Computed values

La2AuZn4Al3 (P-4m2, No. 115) by r²SCAN -> electrons per atom (filled shells, Zn 3d) 9.9, band centre from the Fermi level (filled shells, Zn 3d) -7.42 eV, electrons per atom (filled shells, Al 3p) 2.8, band centre from the Fermi level (filled shells, Al 3p) -2.42 eV
Sr3Ag4Zn2 (C2/m, No. 12) by r²SCAN -> plasma frequency 4.66 eV, rms Fermi velocity 6.53 ×10⁵ m/s, resistivity times mean free path 16.2 ×10⁻¹⁶ Ω m², lowest plasma frequency 3.74 eV, highest plasma frequency 5.21 eV, resistivity times mean free path along best axis 13.0 ×10⁻¹⁶ Ω m²
TiPd4Zn2Ga (P4/mmm) by r²SCAN -> nearest neighbours (Pd–Ga) 2.65 Å, nearest neighbours (Pd–Zn) 2.65 Å, nearest neighbours (Ti–Pd) 2.68 Å
Ba3Ga2O6 (I4/mmm, No. 139) by r²SCAN shifted to the HSE06 gap -> refractive index at 589 nm (across c) 2.08, refractive index at 589 nm (along c) 2.00
Hf3Pd2Al7 (R-3m, No. 166) by r²SCAN -> permittivity at 633 nm (ε1) 5.9, permittivity at 633 nm (ε2) 26
Fe5Al3 (Cmmm, No. 65) by r²SCAN -> magnetisation 1.39 T, spin polarisation at Fermi level -48 %
CaMgIrGe2 (I-4m2) by r²SCAN -> quadrupole coupling size (Mg) 3.26 MHz, highest NQR line (Mg) 0.979 MHz, field gradient Vzz (Ge) 4.93 ×10²¹ V/m², field gradient's asymmetry (Ge) 0.83, quadrupole coupling size (Ge) 23.4 MHz, highest NQR line (Ge) 3.67 MHz
Cs2KRhH6 (Fm-3m, No. 225) by HSE -> computed band gap 4.11 eV
Mg4In2Ga (Immm, No. 71) by r²SCAN -> electrons per atom (filled shells, Ga 4p) 3.5, band centre from the Fermi level (filled shells, Ga 4p) -2.37 eV
Hf2Ga3Al (Cmmm) by r²SCAN -> colour CIELAB (L*) 78, colour CIELAB (a*) 0.00, colour CIELAB (b*) -1, colour CIELAB (C*) 1
YMg4Ag (Pmma, No. 51) by r²SCAN -> volume 23.2 Å³ per atom
Sc2MnGa5 (I4/mmm, No. 139) by r²SCAN -> computed band gap 0.00 eV
ScZrCo4 (F-43m, No. 216) by r²SCAN with spin–orbit coupling -> spin magnetisation 0.54 T
RbAu4Ga4 (I4/m, No. 87) by r²SCAN -> states at the Fermi level per eV per atom of its element (Au 5d) 0.041, states at the Fermi level per eV per atom of its element (Ga 4s) 0.023, states at the Fermi level per eV per atom of its element (Ga 4p) 0.25
Sr4PSe2Cl (I4/mmm, No. 139) by r²SCAN with spin–orbit coupling -> valence spin splitting 0.00 meV, valence spin splitting coefficient α 0.00 eV Å, conduction spin splitting 0.00 meV, conduction spin splitting coefficient α 0.00 eV Å
ZnZr2F11 (C2/c, No. 15) by r²SCAN -> mean Bader basin volume (Zn) 8.5 Å³, mean Bader basin volume (Zr) 9.7 Å³, mean Bader basin volume (F) 14.7 Å³
Sr2Se3 (C2/c, No. 15) by r²SCAN+rVV10 shifted to the HSE06 gap -> computed onset above band gap 0.10 eV, onset of direct absorption at 10 per μm 2.62 eV, direct absorption at 589 nm 0.00 per μm, efficiency of an ideal solar cell 0.5 μm thick by direct absorption 10.4 %
K3PbMn2Cl9 (P-3m1, No. 164) by r²SCAN+U+rVV10 -> mean Bader charge (K) 0.90 e, mean Bader charge (Pb) 1.34 e, mean Bader charge (Mn) 1.46 e, mean Bader charge (Cl) -0.77 e
FrTiSe2 (C2/c) by HSE -> sizes of the largest moments within atomic spheres (Ti) 0.81 μB
Ca3CuSi3 (C2/m, No. 12) by r²SCAN -> states at the Fermi level 0.23 per eV per atom
CsHoW2O8 (P-3m1, No. 164) by r²SCAN -> hole mass (in the ab plane) 4.5 m_e, hole mass (along c) 4.1 m_e
Cs2RbPu3F12 (R-3m, No. 166) by r²SCAN -> energy above hull 130 meV/atom, cohesive energy 4.89 eV/atom, density 5.03 g/cm³, formation energy with spin-orbit coupling -3.621 eV/atom
Na2Tl2OsO6 (C2/m) by r²SCAN -> energy of formation -1.22 eV per atom
C11H19ClNNbOSi (P-1) by r²SCAN+rVV10 -> bulk over shear modulus 1.63, longitudinal sound speed 3.44 km/s, transverse sound speed 2.00 km/s, mean sound speed 2.22 km/s, Debye temperature 307 K, minimum lattice thermal conductivity 0.90 W/(m K)
BaYZn2 (P4/mmm, No. 123) by r²SCAN -> reflectance (450 nm) 54 %, reflectance (550 nm) 54 %, reflectance (633 nm) 52 %, reflectance (650 nm) 52 %
orthorhombic YP5O14 by r²SCAN -> nearest neighbours (P–O) 1.46 Å, nearest neighbours (Y–O) 2.27 Å
Nb2TeS3 (Pm) by r²SCAN+rVV10 -> elastic constant (C46) -2.4 GPa
C2H9FeNO7P2 (P-1, No. 2) by r²SCAN+U+rVV10 -> gap slope with pressure -29.8 meV/GPa, computed gap slope with log volume 1.02 eV, computed least direct gap slope with log volume 0.99 eV, log moment slope with log volume 0.00, hydrostatic bulk modulus 34.1 GPa
La6GaGe2 (Immm, No. 71) by r²SCAN -> mean Bader basin volume (La) 30.0 Å³, mean Bader basin volume (Ga) 37.7 Å³, mean Bader basin volume (Ge) 29.9 Å³
TiRhIrAl (F-43m, No. 216) by r²SCAN -> mean Bader basin volume (Ti) 8.7 Å³, mean Bader basin volume (Rh) 19.0 Å³, mean Bader basin volume (Ir) 23.7 Å³, mean Bader basin volume (Al) 5.4 Å³
Pb2MgPuO8 (Cmmm) by HSE -> computed band gap 2.65 eV
LiAgCuBr4 (Imma, No. 74) by r²SCAN+rVV10 shifted to the HSE06 gap -> refractive index at 589 nm (along a) 1.61, refractive index at 589 nm (along b) 2.39, refractive index at 589 nm (along c) 1.18